Calculated properties

amorphous InGaZnO4 (cooled at 3 K/ps), O atom (bonded to 1 In, 1 Ga and 2 Zn; 2.79 Å from the defect) at interstitial H (charge -1; as H on metal; nearest metals Zn at 1.7 Å, In at 1.8 Å, In at 2.8 Å, Ga at 3.3 Å and Zn at 3.5 Å) by r2SCAN (remark: not checked against measurements; a learned potential made the glass; usually not the lowest form at this charge; without the cell's charged background, about 0.2 eV higher per unit of positive charge; with the core hole its sign may differ) → initial-state O 1s binding-energy shift (relative to its element's mean in the defect-free film) -0.20 eV, initial-state O 1s binding-energy shift (relative to the same atom without the defect) -0.38 eV